PBEsol run on Al0.67Sc0.33N (wurtzite), Ga content 8.33% of cation sites, (0001) growth plane, +1% biaxial strain, disorder represented by a single quasi-random Al28Sc16Ga4N48 supercell (remark: the same calculation in r2SCAN+rVV10 missed its lab check) finished: thickness coupling coefficient kt² = 29.3 %
optB88-vdW//r2SCAN+rVV10 run on clean Cu(111) surface, reaction [C2H5S]* + HfCp(NMe2)3 → NMe2* + [C2H5S]Hf(C5H5)(NMe2)2 (HfCp(NMe2)3 = (cyclopentadienyl)tris(dimethylamido)hafnium) at a full inhibitor layer of ethanethiol (bound by EtSH → C2H5S* + ½ H2; 6.1 per nm²), 1.48 nm² supercell (remark: not checked against measurements; a surface atom is drawn up, over an unknown barrier; the separated products may be too high) finished: overall reaction energy, separated reactants to separated products = 1.73 eV
r²SCAN run on m-HfO2, P substituting for O, O site with 4 Hf ligands, mean bond length 2.20 Å, net spin moment 1 μB when the charge is +4 and 0 μB when it is +3 (remark: it has rearranged away from the named sites; one charge is never the lowest (negative U)) finished: mass-weighted structural difference ΔQ = (Σ mi ΔR_i²)^½ between charge states +4 and +3 = 2.42 amu^½ Å, largest atom displacement on changing charge state, +4/+3 = 0.11 Å
ωB97M-V/SMD//B3LYP-D4 run on wet-etch reaction in which H3PO4 in water breaks the Si-Si bond of silicon modeled as a Si(SiH3)F2-SiH3 cluster, microsolvated by 3 extra waters, 1 mol/L etchant, associative route (remark: this method missed its lab check) finished: Gibbs energy change ΔG for forming the prereaction complex from the separated reactants at 25 °C = 18.4 kJ mol⁻¹, ΔG of the adduct intermediate with respect to the separate reactants at 25 °C = 30.8 kJ mol⁻¹, relative Gibbs energy of TS2 at 25 °C (Si-Si bond cleavage and 2 H transfers, separated reactants = 0) = 96.8 kJ mol⁻¹, Gibbs free energy of the product complex relative to the separated reactants at 25 °C = -91.9 kJ mol⁻¹
RPBE-D3//r2SCAN+rVV10 run on BuPO3H2 adsorbed on Si(100)-(2×1), with one Cl on each dimer atom, coverage 0.42 × 10¹⁴ cm⁻², molecular state (remark: not checked against measurements; at best metastable, as a reacted form is lower in r2SCAN+rVV10; a bond of the surface opens) finished: adsorption energy E_ads (negative = exothermic) = -0.37 eV
PBEsol ΔSCF on r2SCAN+rVV10 geometries run on α-cristobalite SiO2(101) slab with single (Q3) silanols at a coverage of 4.9 nm⁻², C atom (in a molecule with no bond to the surface; bonded to O and 2 C) of intact adsorbed acetone, surface coverage 0.61 nm⁻² (remark: its lab check passed, but had no case like this; less sure, as electrons probably drifted into a level that the hole pulls down) finished: C 1s BE (vs. E_vac of the adsorbate-free surface, one-point calibration to experiment) = 294.03 eV
r2SCAN+rVV10 run on Si27C18O45H54 model of porous organosilicate glass (SiCOH) with two methyls for every three silicon atoms, reaction Si-O + HBr → Si-Br + H-O of one molecule with one Si-O bond, single site chosen for a low-energy transition state: bond length 1.64 Å, Si under attack with 3 O and 1 C neighbors, departing O with 2 Si neighbors and a bond angle of 133° (remark: the glass is a bond-switching model; rough, as the saddle's unstable mode wasn't resolved) finished: zero-point energy correction to the transition-state energy relative to the free gas and the empty glass = 0.11 eV
LDA run on P42/nmc-phase ZrO2 whose cation sites are 3.12% Be and whose O sites are 1.56% vacant, the vacancies compensating the dopant, polar-phase (001) in-plane lattice, ε∥ = 0%, this phase in its lowest-energy epitaxial orientation, single quasirandom Zr31BeO63 supercell (remark: not checked against measurements) finished: theoretical band gap Eg (counting any defect levels) = 4.0 eV